Relaxed structures from a DFT study of the etch step *Ga + *NH + HF(g) + NH3(g) → *Ga-F + *NH-H + NH3(g) (HF splitting its H-F bond over Ga and NH, with NH3 as the proton's relay) on GaN(10-10), with one NH2 on each top Ga and one H on each top N

They can include metastable forms, forms that only their symmetry keeps from distorting, and reference structures, such as a clean host or a free molecule. Many lattices were held, and may come from another functional. Learned potentials proposed many of the starting structures, and made any amorphous part.

A slab (1 F, 48 Ga, 37 H and 60 N atoms), relaxed in r2SCAN+rVV10 with the first 72 atoms held:
146
Lattice="10.8451 0 0 -4.9375 9.0948 0 0 0 30" pbc="T T F"
H 2.153 0.94 6
H 4.947 2.454 6.001
H 7.739 3.969 6
H -0.313 5.485 6.001
H 2.476 7.003 6
H 5.271 8.517 6.001
H 4.32 0.944 6.148
H 7.113 2.458 6.148
H -0.94 3.975 6.149
H 1.854 5.49 6.149
H 4.644 7.007 6.148
H -3.407 8.523 6.148
N 1.445 0.383 6.471
N 4.237 1.899 6.471
N 7.03 3.414 6.471
N -1.023 4.93 6.472
N 1.769 6.446 6.472
N 4.561 7.962 6.471
H 8.385 1.216 7.479
H 0.332 2.733 7.479
H 3.125 4.248 7.479
H 5.918 5.764 7.479
H -2.135 7.279 7.479
H 0.656 8.796 7.479
Ga 1.394 0.711 8.309
Ga 4.186 2.227 8.309
Ga 6.979 3.743 8.309
Ga -1.074 5.258 8.309
Ga 1.718 6.775 8.31
Ga 4.51 8.29 8.309
N 8.537 0.934 8.448
N 0.484 2.45 8.448
N 3.276 3.966 8.448
N 6.068 5.481 8.448
N -1.985 6.997 8.448
N 0.807 8.513 8.448
Ga 6.809 0.778 9.312
N 3.084 0.95 9.274
Ga -1.244 2.294 9.312
N 5.876 2.466 9.274
Ga 1.548 3.81 9.312
N 8.668 3.982 9.274
Ga 4.341 5.326 9.312
N 0.615 5.498 9.275
Ga -3.712 6.841 9.312
N 3.407 7.013 9.274
Ga -0.92 8.357 9.312
N 6.199 8.529 9.274
N 7.122 0.198 11.127
Ga 2.79 1.514 11.105
N -0.93 1.714 11.127
Ga 5.582 3.03 11.106
N 1.862 3.23 11.127
Ga 8.374 4.546 11.106
N 4.654 4.745 11.127
Ga 0.321 6.062 11.106
N -3.399 6.261 11.127
Ga 3.113 7.577 11.106
N -0.607 7.777 11.128
Ga 5.905 9.093 11.105
Ga 5.421 0.001 12.048
N 1.697 0.198 12.031
Ga 8.213 1.517 12.047
N 4.489 1.714 12.031
Ga 0.16 3.033 12.048
N 7.282 3.229 12.032
Ga 2.952 4.549 12.048
N -0.771 4.745 12.031
Ga 5.745 6.064 12.048
N 2.021 6.261 12.031
Ga -2.309 7.58 12.048
N 4.813 7.777 12.031
Ga 1.399 0.752 13.869
N 8.509 0.958 13.885
Ga 4.185 2.27 13.867
N 0.469 2.468 13.879
Ga 6.978 3.794 13.86
N 3.253 3.985 13.878
Ga -1.073 5.311 13.863
N 6.051 5.51 13.879
Ga 1.712 6.824 13.864
N -1.999 7.025 13.888
Ga 4.503 8.341 13.863
N 0.78 8.532 13.886
Ga 6.802 0.748 14.82
N 3.097 0.948 14.796
Ga -1.234 2.279 14.788
N 5.892 2.472 14.773
Ga 1.559 3.782 14.809
N -2.166 3.989 14.782
Ga 4.343 5.316 14.789
N 0.63 5.498 14.788
Ga -3.699 6.828 14.819
N 3.409 7.028 14.792
Ga -0.905 8.329 14.849
N 6.201 8.536 14.789
Ga 10.829 0.004 16.606
Ga 2.803 1.502 16.624
N -0.928 1.715 16.635
Ga 5.567 3.069 16.578
N 1.857 3.202 16.647
Ga -2.469 4.611 16.593
N 4.634 4.754 16.61
Ga 0.304 6.088 16.604
N -3.391 6.294 16.645
Ga 3.075 7.606 16.61
N 7.085 0.198 16.662
N -0.594 7.781 16.691
N 1.678 0.161 17.483
Ga 8.194 1.517 17.465
N 4.529 1.745 17.469
N 7.301 3.23 17.459
N -0.751 4.721 17.471
N 2.038 6.216 17.479
N 4.815 7.735 17.48
Ga 0.166 3.024 17.585
Ga 2.968 4.498 17.582
Ga 5.781 6.004 17.572
Ga -2.239 7.571 17.742
Ga 0.402 9.079 17.81
H 1.599 0.478 18.449
H 4.323 2.088 18.413
H 7.1 3.56 18.406
H -1.032 5.095 18.395
H 1.82 6.522 18.429
H 4.709 7.944 18.473
F -1.22 9.025 19.108
N -2.093 6.52 19.338
N 8.582 1.262 19.414
N 3.272 3.953 19.368
N 5.858 5.508 19.384
N 1.338 8.776 19.449
N 0.151 2.651 19.463
H 2.125 8.136 19.464
H 8.997 0.359 19.622
H 5.208 4.751 19.593
H 9.31 1.965 19.696
H 2.612 3.244 19.668
H 6.768 5.231 19.733
H 0.81 1.962 19.816
H 7.685 1.251 19.909
H -2.97 6.58 19.851
H -1.453 7.065 19.913
H 0.331 3.501 19.991
H 3.211 4.701 20.054
H 0.679 8.48 20.161
